DFT results

At the r2SCAN level, Sn2Si5O12 (I-42m) shows an average volume per atom of 18.9 A^3/atom.

According to PBEsol, Pd$_2$Ag$_2$O$_7$ (Fd$\bar{3}$m) has a modulus of elasticity in shear of 74 GPa and a Young's modulus of elasticity of 196 GPa.